Calculations on the (001) surface of NiBi2O6 (P42/mnm) (4.9 Å film) with DFT-r2SCAN yield a vacuum work function of 5.29 eV. Calculations on the (010) surface of ZrRhAs (Pnma) (7.8 Å film) with rVV10 yield a vacuum work function of 4.44 eV. With DFT-r2SCAN, we obtain for the (001) surface of La3FeC3 (Cmcm) (10.9 Å film) (remark: doubtful) a vacuum work function of 2.99 eV. Calculations on the (110) facet of Au$_5$Zn$_2$Al$_2$ (#12) (8.2 Å thick film) with DFT-r2SCAN yield a vacuum work function of 4.62 eV.